Simulation summary

Compound & Symmetry & Case & Functional & Remark & Ionization potential [eV] & experiment \\
\hline
(11$\bar{2}$0) CdZnSSe surface & R3m & thickness t = 4.1 Å & DFT-PBE & - & 5.98 & - \\
chalcopyrite MgSnAs2 & I-42d & (110) surface, 6.5 Å film & DFT (LDA) & - & 5.24 & - \\
(110) B3 ZnO surface & - & thickness t = 4.8 Å & PBEsol+D3 & - & 5.63 & ZnO (P63mc): ionisation energy = 7.82 eV (photothreshold) \\
InGa$_3$Se$_4$ & - & 2D sheet & hybrid DFT (HSE06) & doubtful & 6.27 & - \\
KO3Cl & Pnma & (100) surface, 6.9 Å film & DFT-PBEsol & - & 6.58 & - \\
CdHgZnS3 & P3m1 & (11-20) surface, 6.1 Å film & DFT (LDA) & - & 5.99 & - \\
(001) B1 KF surface & - & thickness t = 8.1 Å & DFT-PBEsol & - & 6.04 & KF (Fm-3m): ionisation energy = 10.44 eV (photoelectric threshold) \\
BN & - & 2D sheet & PBE+D4 & - & 5.80 & - \\
(11$\bar{2}$0) AlInO$_3$ surface & R3c & thickness t = 7.8 Å & PBE+D3(BJ) & - & 6.66 & - \\
CdI2-type SnSe$_2$ & - & 2D sheet, 2-layer stack & PBE+D3 & - & 6.21 & - \\
(001) Zn$_2$As$_3$I surface & C2/c & thickness t = 3.9 Å & MS2 & - & 5.16 & - \\
KYS2 & R-3m & (11-20) surface, 6.1 Å film & DFT-PBEsol & - & 4.30 & - \\
(110) CrTaO$_4$ surface & I4$_1$md & thickness t = 9.3 Å & DFT-PBEsol & - & 5.96 & - \\
β-AuSe & C2/m & (010) surface, 7.5 Å film & DFT (r2SCAN) & - & 5.06 & - \\
Si$_3$GeC$_2$O$_4$ & C2 & 2D sheet, layer count 1 & r2SCAN+D3(BJ) & doubtful & 6.95 & - \\
LiSbO3 & R-3 & (11-20) surface, 5.2 Å film & hybrid DFT (HSE06) & - & 8.19 & - \\